crystal, space group, theory, result
CuSnP2O8, "P2_1/m, No. 11", r²SCAN+U, per-atom electron population of the occupied P(3p) states 1.1; DOS-weighted average of E − E_VBM over occupied P 3p states -5.20 eV; per-atom electron population of the occupied O(2p) states 5.0; DOS-weighted average of E − E_VBM over occupied O 2p states -3.00 eV
Sr6YScB6O18, "R-3, No. 148", r2SCAN, per-atom electron population of the occupied Y(4d) states 1.1; DOS-weighted average of E − E_VBM over occupied Y 4d states -3.04 eV; per-atom electron population of the occupied Sc(3d) states 1.2; DOS-weighted average of E − E_VBM over occupied Sc 3d states -3.24 eV; per-atom electron population of the occupied B(2p) states 1.0; DOS-weighted average of E − E_VBM over occupied B 2p states -4.04 eV
IrCa3, "Pnma, No. 62", r2SCAN, per-atom electron population of the occupied Ir(5d) states 8.9; occupied Ir 5d band center relative to the Fermi level -1.93 eV
CaSrSi2, "Amm2, No. 38", r2SCAN, per-atom electron population of the occupied Si(3p) states 3.6; occupied Si 3p band center relative to the Fermi level -2.69 eV
Ga2Pd8S, "C2/m, No. 12", r2SCAN, per-atom electron population of the occupied S(3p) states 4.3; occupied S 3p band center relative to the Fermi level -6.13 eV
MnLaSi2, "P2_1/m, No. 11", r2SCAN, per-atom electron population of the occupied Si(3p) states 3.0; occupied Si 3p band center relative to the Fermi level -3.35 eV
Np2MnK2Se6, "C2/m, No. 12", r²SCAN+rVV10, per-atom electron population of the occupied K(3p) states 6.0; DOS-weighted average of E − E_VBM over occupied K 3p states -13.59 eV; per-atom electron population of the occupied Mn(3d) states 5.3; DOS-weighted average of E − E_VBM over occupied Mn 3d states -2.69 eV; per-atom electron population of the occupied Np(6d) states 2.3; per-atom electron population of the occupied Np(5f) states 3.9
C13H14O5, P21, r²SCAN+rVV10, per-atom electron population of the occupied C(2p) states 2.7; DOS-weighted average of E − E_VBM over occupied C 2p states -5.04 eV; per-atom electron population of the occupied H(1s) states 0.7; DOS-weighted average of E − E_VBM over occupied H 1s states -5.56 eV; per-atom electron population of the occupied O(2p) states 4.6; DOS-weighted average of E − E_VBM over occupied O 2p states -3.75 eV
Ta4Ti2Ge3C3, "C2/c, No. 15", r2SCAN, per-atom electron population of the occupied Ge(4p) states 2.9; occupied Ge 4p band center relative to the Fermi level -3.58 eV; per-atom electron population of the occupied C(2p) states 3.3; occupied C 2p band center relative to the Fermi level -4.76 eV
PbNaCs2Br5, "Cmc2_1, No. 36", r²SCAN+rVV10, per-atom electron population of the occupied Cs(5p) states 6.0; DOS-weighted average of E − E_VBM over occupied Cs 5p states -6.43 eV; per-atom electron population of the occupied Pb(6s) states 2.0; DOS-weighted average of E − E_VBM over occupied Pb 6s states -6.26 eV; per-atom electron population of the occupied Pb(6p) states 1.4; per-atom electron population of the occupied Br(4p) states 5.6
V3Tl2LiF12, "R-3m, No. 166", r²SCAN+U, per-atom electron population of the occupied F(2p) states 5.6; DOS-weighted average of E − E_VBM over occupied F 2p states -5.15 eV
NbTi5C3, "C2/m, No. 12", r2SCAN, per-atom electron population of the occupied Ti(3d) states 2.8; occupied Ti 3d band center relative to the Fermi level -1.87 eV; per-atom electron population of the occupied Nb(4d) states 4.2; occupied Nb 4d band center relative to the Fermi level -2.39 eV; per-atom electron population of the occupied C(2p) states 3.4; occupied C 2p band center relative to the Fermi level -3.48 eV